Calculated properties

- MnP-type NiSi in Pnma, +2.25% uniaxial strain along [010]: rev-vdW-DF2 calculated band-gap energy 0.0 eV [lab value: unstrained NiSi (Pnma): band gap = 0 eV (metallic, no gap)]
- Ru3Al in Fm-3m, on the lattice of Fe3Al: DFT-r2SCAN density of electronic states g(E) within roughly 0.2 eV on either side of the Fermi level 0.995 states/eV per atom, mean magnitude of the group velocity on the Fermi surface 2.176 10⁵ m/s
- orthorhombic ordered LiNi₂As₀.₅P₁.₅ in Amm2, orthorhombic: PBEsol+DMFT calculated band-gap energy 0.0 eV
- tetragonal Sr₂CaAl in P4/mmm, tetragonal: DFT-PBEsol lowest q = 0 optical phonon frequency ν_opt (minus sign if imaginary) 81.54 1/cm, phonon-limited in-plane resistivity ρ_ab at 300 K 31.24 μΩ-cm, phonon resistivity ρ_ph parallel to c at T = 300 K 35.44 μΩ-cm, λ 0.283, electron MFP at 300 K 8.641 nm
- LiHgBiF6 in P3, +1% uniaxial strain along [0001], other dimensions held: HSE06+BSE binding energy E_b of the lowest-energy direct exciton 1.215 eV, energy of the first bright exciton 4.426 eV, index of refraction at 589 nm (excitons included) 1.927
- trigonal ordered W₀.₅Mo₀.₅S₁.₇₅Se₀.₂₅ in P3m1, trigonal: HSE06+D3(BJ) elastic stiffness c13 13.56 GPa, elastic stiffness c33 85.74 GPa, elastic stiffness c44 29.56 GPa, Poisson's ratio from the Hill-averaged bulk and shear moduli 0.195
- tetragonal ZrW₂Mo₅ in I4/mmm, tetragonal: DFT (LDA) density of electronic states g(E) within roughly 0.2 eV on either side of the Fermi level 0.549 states/eV per atom
- HfZrPtTe4S2 in Cm: r²SCAN+rVV10 average volume per atom 27 Å^3/atom
- tetragonal La₂Cu in I4/mcm, tetragonal: HSEsol average volume per atom 28 Å^3/atom
- tetragonal LaPtIn₃ in I4mm, tetragonal, +2% (001) biaxial strain: DFT-HSE06 calculated band-gap energy 0.0 eV
- pyrophyllite dehydroxylate (Al₂Si₄O₁₁), +1.5% (001) biaxial strain: r²SCAN+D3(BJ) lowest q = 0 optical phonon frequency ν_opt (minus sign if imaginary) 94.00 1/cm
- tetragonal CaMo₂O₄ in I4₁/amd, tetragonal, uniaxial strain ε = +2.4% along [100]: DFT-HSE06 calculated smallest valence-to-conduction band gap at the same k-point 2.088 eV, maximum site-projected spin moment 1.796 μB, ΔE vs. the undeformed cell 5.573 meV per atom, σ (uniaxial, tension positive) 6.149 GPa